According to r2SCAN meta-GGA, Ca3Cu2Zn2P4 (P-3m1, trigonal) has an electronic permittivity of 10.59, a lowest optical vibration at Γ of 63 cm⁻¹, a highest vibration at Γ, with the longitudinal shift of 333 cm⁻¹ and a mean frequency of the polar vibrations of 216 cm⁻¹.
According to HSE06 hybrid DFT, double perovskite Ba2ZnWO6 has an electronic permittivity of 4.31, a lowest optical vibration at Γ of 116 cm⁻¹ and a highest vibration at Γ, with the longitudinal shift of 837 cm⁻¹.